Computed values

Task: estimate the r²SCAN result for TaRh₂Zn (I4/mmm, No. 139).
Answer: lattice parameter along the a axis 4.098 Å, cell parameter along the c axis 6.911 Å, crystallographic density Dx 12.94 g/cm³ and average distance from each atom to its closest neighbor 2.680 Å

Task: estimate the PET-MAD-S 1.6 (machine-learned potential) result for Ca2BiSb2 (Immm) (-2.4% biaxial strain in the (100) plane).
Answer: ΔE vs. the undeformed cell 8.119 meV atom⁻¹ and half-trace of the in-plane stress tensor (compression negative) -1.824 GPa

Q: What does HISS give for Mg₂Be₃S₂Se₃ (R3m, No. 160)?
A: The theoretical Eg (direct) is 4.145 eV.

Task: estimate the PBEsol result for As₂Te₂Se (Immm, No. 71).
Answer: enthalpy of formation 0.02 eV/atom

Q: What does r2SCAN+D3(BJ) give for Ca₄AsSbO (I4mm, No. 107)?
A: The theoretical Eg (direct) is 1.669 eV.

Task: estimate the HSE06 result for YSc₂GaN₄ (Cmmm, No. 65) (-2.4% isotropic strain within the (001) plane).
Answer: theoretical Eg (direct) 1.364 eV

Task: estimate the PBEsol result for InGaAl2Sb4 (Amm2).
Answer: volume per atom 30.4 Å³ per atom

Q: What does HSE06 give for CdMgO2 (P63/mmc)?
A: The volume per atom is 15.9 Å³ per atom.

Q: What does SCAN+rVV10 give for Ba2AlNbO6 (P4/mmm)?
A: The directionally averaged hole effective mass (harmonic mean) is 1.435 m0.

Task: estimate the PET-OMAD-S+D3(BJ) (machine-learned potential) result for Mg₃STe₂ (P3̄m1, No. 164) (+2% isotropic strain within the (101̄0) plane).
Answer: ΔE vs. the undeformed cell 6.032 meV atom⁻¹ and half-trace of the in-plane stress tensor (compression negative) 2.211 GPa

Q: What does HSE06 give for Ga₂Al₂PSb₃ (P3m1, No. 156)?
A: The theoretical VBM–CBM gap is 0.51 eV.

Q: What does PBEsol give for AlNbO₄ (aluminum niobate) (Cmmm, No. 65)?
A: The conduction-band effective mass is 0.84 m0.

Q: What does r²SCAN give for Cu2ScAlSe4 (I-42m)?
A: The enthalpy of formation is -0.95 eV/atom.

In experiments on unstrained MgTiO3 (R-3), the band gap is 3.7 eV (298 K).
Task: estimate the DD-PBE0 result for geikielite (magnesium titanate) (-2.4% uniaxial strain parallel to [11̄00]).
Answer: theoretical VBM–CBM gap 5.74 eV

Q: What does PBEsol+U give for CuGa2S3Br (Cm)?
A: The volume per atom is 21.1 Å³ per atom.

Task: estimate the r²SCAN result for SrAl₂S₄ (strontium thioaluminate) (I422, No. 97) (+0.8% isotropic strain within the (110) plane).
Answer: lowest Γ-point phonon frequency excluding acoustic modes (imaginary reported as negative) 63.13 1/cm, one-third of the trace of the high-frequency dielectric tensor 4.208 and directionally averaged long-wavelength refractive index 2.051